Simulation summary

Q: What does BLYP give for NiRuSi4 (P4/mmm, #123) (remark: doubtful: it includes the strain energy of another functional's geometry)?
A: The energy of mixing from NiSi2 and RuSi2 in the Fm-3m structure is -50.08 meV/atom.